a-Ta2O5 (4.7 OH nm⁻²) bearing Mo(cht)(CO)2* from Mo(cht)(CO)3 → Mo(cht)(CO)2* + CO, reaction Mo(cht)(CO)2* + H2 → Mo(cht)(CO)2(H2) (which leaves the surface), in-plane cell area 1.27 nm² / r²SCAN+rVV10 (remark: one patch of a glass that a learned potential made; the slab has a lower form) / d_TS(Mo–H) of the bond formed in the reaction 2.36 Å / Mo–O separation at the saddle point for the bond that breaks 2.82 Å / minimum possible magnitude of the transition state's imaginary frequency 189 cm^-1 / zero-point energy correction to the transition-state energy relative to the separated reactants 0.08 eV
hydroxylated monoclinic ZrO2(-111), with 4.5 bridging OH per nm², carrying the product of Mo(PhEt)2 → Mo(PhEt)* + PhEt, reaction Mo(PhEt)* + H2 → Mo(H2)* + PhEt (with the co-reactant's H-H bond parted), 1.33 nm² cell / r²SCAN+rVV10 (remark: the precursor's own reaction is doubtful; the saddle covers only an earlier part of the step) / d_TS(Mo–H) of the bond formed in the reaction 2.63 Å / smallest of the 6 scissile molybdenum–carbon bond distances at the transition state 2.21 Å / longest molybdenum–carbon distance in the transition state among the 6 such bonds broken in the reaction 2.28 Å / minimum possible magnitude of the transition state's imaginary frequency 159 cm^-1
AlN(0001) with 0.75 ML NH2 and 0.25 ML NH3 on the surface Al atoms, after the reaction N-H* + MoOF4 → N-MoOF3* + HF, reaction MoOF3* + H2 → MoHOF2* + HF, in-plane cell area 1.00 nm² / r²SCAN+rVV10 (remark: the polar slab has an unscreened field; the precursor's own reaction is doubtful; the reference surface relaxed to a lower form) / d_TS(Mo–H) of the bond formed in the reaction 1.92 Å / transition-state distance of the cleaved H-H bond 1.08 Å / Mo–F separation at the saddle point for the bond that breaks 2.58 Å / minimum possible magnitude of the transition state's imaginary frequency 199 cm^-1 / zero-point energy correction to the transition-state energy relative to the separated reactants 0.14 eV